formula & symmetry & theory & net magnetic moment [μB/atom] \\
\hline
PbSb₂Te₄ & R-3m & r2SCAN+rVV10 & 0.00 \\
VTcF₆ & Fm-3m & r2SCAN+U & 0.00 \\
CoFeVO₅ & P-1 & r2SCAN+U & 0.38 \\
CrVWO6 & P42nm & r2SCAN & 0.00 \\
Lu₂B₄O₈(C₂O₄) & P-1 & r2SCAN & 0.00 \\
lanthanum nickel borocarbide & I4/mmm & r2SCAN & 0.00 \\
Ba₄PbBi₃O₁₂ & P2/m & r2SCAN & 0.00 \\
NaGeB3 & R-3m & r2SCAN & 0.00 \\
PbMnTeO₆ & P312 & r2SCAN+rVV10 & 0.00 \\
CaFe(CN)₂ & R-3m & r2SCAN & 0.00 \\
cubic RbCdF3 & Pm-3m & HSE06 & 0.00 \\
Bi₂MoO₆ & I-42m & r2SCAN & 0.00 \\
rubidium hexachloroantimonate(V) & R-3 & PBE & 0.00 \\
Cr3ReN & P4/mmm & r2SCAN & 0.32 \\
BaLuF₅ & P4/nbm & r2SCAN & 0.00 \\
NaCu₂TaS₄ & Ama2 & PBE & 0.00 \\